Simulation summary

| Compound | Symmetry | Method | Remark | Energy of formation [eV/atom] |
|---|---|---|---|---|
| monoclinic Sr$_{4}$Cd$_{2}$Bi$_{3}$Sb | Cm, monoclinic | r2SCAN | - | -0.92 |
| tetragonal SnGe$_{4}$C | I-4m2, tetragonal | PBEsol | - | 0.50 |
| hexagonal Ti$_{2}$PtPdGa$_{2}$ | P-6m2, hexagonal | SCAN+rVV10 | doubtful: it includes the strain energy of another functional's geometry | -0.90 |
| monoclinic Cs$_{2}$Hg$_{2}$Br$_{2}$ICl$_{3}$ | Pm, monoclinic | GAM | - | -1.11 |
| orthorhombic Rb$_{2}$LiAs | Cmcm, orthorhombic | r2SCAN | doubtful: it includes the strain energy of another functional's geometry | -0.57 |
| monoclinic Nb$_{3}$WMo$_{2}$ | Cm, monoclinic | HSE06 | doubtful: it includes the strain energy of another functional's geometry | -0.11 |
| DyTi2In4 | I4/mmm | PBEsol | - | -0.33 |
| tetragonal BaGaAlSe$_{4}$ | P4/nbm, tetragonal | PET-OMAD-S+D3(BJ) (machine-learned potential) | - | -1.14 |
| CuAgZnBr4 | P222 | HSE06 | - | -0.79 |
| Mg2Cd3SeSTe3 | C2221 | SevenNet-0 (machine-learned potential) | - | -0.71 |
| monoclinic Cd$_{5}$HgS$_{3}$Se$_{3}$ | Cm, monoclinic | optPBE-vdW | doubtful: it includes the strain energy of another functional's geometry | -0.57 |
| hexagonal Ti$_{4}$BiN$_{2}$S | P-6m2, hexagonal | BEEF-vdW | doubtful: it includes the strain energy of another functional's geometry | -1.17 |